Computed values

DFT-r2SCAN predicts that Au2BaGe2 (I4/mmm) has a density of 9.65 g/cm3, a cohesive energy per atom of 3.81 eV per atom and a density of states at the Fermi level of 0.47 per eV per atom.
DFT-PBE gives CrCs2I4 (P21/m) a density of 3.75 g/cm3, an E_compound − E_competing phases of 80 meV/atom and a cohesive energy per atom of 2.54 eV per atom.
DFT-r2SCAN predicts that CoSc2 (I4/mcm) (no spin) has a density of 4.46 g/cm3 and a density of states at the Fermi level of 1.11 per eV per atom.
r2SCAN+rVV10 predicts that claudetite (As2O3) (P21/c) has a density of 4.29 g/cm3, an E_compound − E_competing phases of -126 meV/atom and a cohesive energy per atom of 4.23 eV per atom. Experimentally, As2O3 (P21/c) has a density of 4020 kg/m³ (monoclinic (claudetite II)) and a cohesive energy of 4.1007 eV per atom (claudetite, 0 K).
DFT-r2SCAN gives BeHPO4·H2O (Cc) a density of 2.26 g/cm3, an E_compound − E_competing phases of 10 meV/atom and a cohesive energy per atom of 4.76 eV per atom.
r2SCAN+rVV10 predicts that BrNSr2 (R-3m) has a density of 4.63 g/cm3, an E_compound − E_competing phases of -117 meV/atom and a cohesive energy per atom of 4.11 eV per atom.
DFT-r2SCAN predicts that GaNi4Zn3 (P4/mmm) has a density of 8.92 g/cm3, an E_compound − E_competing phases of 4 meV/atom, a cohesive energy per atom of 3.52 eV per atom and a density of states at the Fermi level of 0.48 per eV per atom.
r2SCAN+U gives O9Ti7 (C2/m) a density of 4.56 g/cm3, an E_compound − E_competing phases of 45 meV/atom and a density of states at the Fermi level of 0.20 per eV per atom.